Calculated properties

According to optPBE-vdW, tetragonal silver gallium oxide AgGaO2 [I-42d] (remark: doubtful: the gap is so narrow that the bands may be crossed or inverted) has a calculated energy band gap of 0.10 eV. As measured, AgGaO2 (β, cristobalite type) has a band gap of 2.18 eV.
At the DFT (PBEsol) level, a monoclinic copper bismuth oxide CuBiO3(001) slab [P2_1/c] (8.4 Å film) shows an ionization potential of 5.41 eV.
At the TASK level, tetragonal FePt4 intermetallic [I4/m] shows an average DOS within approximately ±0.2 eV of the Fermi level of 0.941 states/eV per atom, a spin polarisation near the Fermi level of -49.78 % and a largest on-site spin moment of 3.588 μ_B.
According to HSE06 hybrid DFT, vanadium substituting for Nb in hexagonal niobium sulfide Nb3S4 [P6_3/m] (1 in 12) has an energy of substitution of 0.41 eV.
At the r2SCAN meta-GGA level, Sr substituting for Ca (Sr_Ca) in tetragonal calcium magnesium palladium antimonide Ca2MgPd4Sb3 [P-4m2] (1 in 8) shows an average DOS within approximately ±0.4 eV of the Fermi level of 0.438 states/eV per atom.
At the Hartree-Fock level, Br substituting for S (Br_S) (site 1 of 2) in trigonal ZrHf3S2Se6 [P3m1] (1 in 8) (remark: doubtful: the run may have ended in a false, metastable or unconverged electronic or spin state) shows a total spin moment per cell of 0.500 μ_B and a largest on-site spin moment of 0.096 μ_B.
According to DFT (PBEsol), orthorhombic YPd3Au4 intermetallic [Immm] has an elastic Debye temperature θ_D of 220.9 K.
At the GW (G₀W₀@r2SCAN) level, Te substituting for Cl (Te_Cl) (site 1 of 3) in monoclinic tungsten chloride WCl4 [C2/m] (1 in 24) shows a calculated E_LUMO − E_HOMO of 1.229 eV.